First-principles data

the reaction Ru(cymene)(chd)* → Ru(cymene)* + chd* on Ru(10-15) (chd: 1,3-cyclohexadiene, cymene: p-cymene) was studied in harmonic transition-state theory on r²SCAN+rVV10//rev-vdW-DF2 (remark: the same calculation in rev-vdW-DF2 missed its lab check on barriers), where its log10 of the forward rate constant in s⁻¹ (200 °C) equals 7.6, its log10 of the forward rate constant in s⁻¹ (300 °C) equals 8.6, its log10 of the forward rate constant in s⁻¹ (400 °C) equals 9.4, its log10 of the backward rate constant in s⁻¹ (300 °C, per site at unit coverages) equals 1.0 and its log10 of the reaction probability per collision from the gas (300 °C) equals 0.0.